DFT results

Ag2HgGeTeS3 (space group Cm, monoclinic) by G0W0@r²SCAN (with r²SCAN's spin-orbit coupling added) → calculated least direct gap by G0W0 with spin-orbit coupling 0.88 eV, calculated excess of the least direct gap over the band gap by G0W0 with spin-orbit coupling 0.06 eV
Bi4SiSe7 (space group P-3m1, trigonal), start: r²SCAN by G0W0@r²SCAN → least direct gap by G0W0 from r2SCAN 0.84 eV, excess of the least direct gap over the band gap by G0W0 from r2SCAN 0.00 eV